TiMoSSe2Te (Pm), 1 + 1 superlattice | r2SCAN+D3(BJ) | mean distance from Mo to its 6 nearest neighbours: 2.537 Å | mean distance from Ti to its 6 nearest neighbours: 2.590 Å